Calculated properties

monoclinic Cl2 Se2 Th1 (C2/m, monoclinic) by r2SCAN+rVV10 (remark: doubtful) => hole mass (harmonic mean over directions) 1.171 m_e
triclinic F4 Ge1 Mg1 (P1, triclinic) by HSEsol (remark: doubtful) => hole mass (harmonic mean over directions) 2.963 m_e
rhombohedral Ba1 Bi1 Br1 Ca1 (R-3m, rhombohedral) by r2SCAN meta-GGA (remark: doubtful) => hole mass (harmonic mean over directions) 1.542 m_e
orthorhombic Be1 S2 Zn1 (Pmc2_1, orthorhombic) by r2SCAN meta-GGA => hole mass (harmonic mean over directions) 0.603 m_e
triclinic Au2 Se1 Si1 Sr1 Te3 (P1, triclinic) by DFT (PBEsol) => hole mass (harmonic mean over directions) 0.441 m_e, shear modulus (Hill average) 8.27 GPa, Young's modulus (Hill average) 22.42 GPa, highest zone-centre vibration of the computed cell 377.3 cm⁻¹, Poisson's ratio (Hill average) 0.355, longitudinal speed of sound in a polycrystal 2.310 km/s
tetragonal Al1 Ga1 Se4 Te1 (I-4, tetragonal) by r2SCAN+D3(BJ) => hole mass (harmonic mean over directions) 0.944 m_e
tetragonal Ba2 Mn1 O4 S2 U1 (I4/mmm, tetragonal) by SOGGA => hole mass (harmonic mean over directions) 1.289 m_e, largest spin moment on one atom 4.255 μB
tetragonal As1 Au1 K1 Na1 O4 (I-4, tetragonal) by r2SCAN meta-GGA => hole mass (harmonic mean over directions) 2.849 m_e
SbAsSe4 (Cm) by rev-vdW-DF2 => hole mass (harmonic mean over directions) 0.185 m_e, energy of mixing from AsSe2 and SbSe2 in the C2/m structure 8.692 meV/atom
orthorhombic ordered CdSe0.25Te0.75 (Amm2, orthorhombic) by EV93 => hole mass (harmonic mean over directions) 0.263 m_e
triclinic ordered Cs0.5K1.5H2SSe (P1, triclinic) by DFT (PBEsol) => hole mass (harmonic mean over directions) 0.930 m_e, median energy of the optical transitions 7.390 eV, energy of mixing from Cs2H2SSe and K2H2SSe in the P-1 structure 13.30 meV/atom
monoclinic ordered SrMo1.5W0.5S6 (C2, monoclinic) by DFT (PBEsol) (remark: doubtful) => hole mass (harmonic mean over directions) 1.157 m_e
BaYAuTe3 (Cmcm) by rMS-RPBEl => hole mass (harmonic mean over directions) 0.279 m_e
triclinic P1 Se4 Y1 (P-1, triclinic), ultrathin sheet, 1 layer thick by r2SCAN+D3(BJ)-ATM => hole mass (harmonic mean over directions) 1.115 m_e
CsKSc2Te4 (C2/m) by BLYP => hole mass (harmonic mean over directions) 0.359 m_e
monoclinic Al1 Ga1 Te3 (Cc, monoclinic) by r2SCAN meta-GGA => hole mass (harmonic mean over directions) 0.357 m_e
rhombohedral Hf1 S3 Se3 Sn2 (R3, rhombohedral), ultrathin sheet, 1 layer thick by rVV10 => hole mass (harmonic mean over directions) 0.200 m_e
trigonal Se5 Te1 Zn6 (P31m, trigonal) by OFR2 => hole mass (harmonic mean over directions) 0.287 m_e
hexagonal O1 Pb1 (P6_3mc, hexagonal), ultrathin sheet, 2 ML by r2SCAN meta-GGA => hole mass (harmonic mean over directions) 2.830 m_e
monoclinic Au1 K1 S3 (C2/c, monoclinic) by DFT (PBEsol) => hole mass (harmonic mean over directions) 1.169 m_e
orthorhombic Bi1 I2 S2 Sb1 (Pmn2_1, orthorhombic) by GLLB-SC => hole mass (harmonic mean over directions) 0.715 m_e
tetragonal Ag3 Cl4 Li1 (I-42m, tetragonal) by SOGGA => hole mass (harmonic mean over directions) 1.153 m_e, median energy of the optical transitions 8.194 eV
tetragonal Br2 Cl4 Te1 Tl2 (I4/m, tetragonal) by GLLB-SC => hole mass (harmonic mean over directions) 1.859 m_e
monoclinic Cl1 I3 In2 Rb1 Tl1 (Pm, monoclinic) by HSE06 hybrid DFT (remark: doubtful) => hole mass (harmonic mean over directions) 0.465 m_e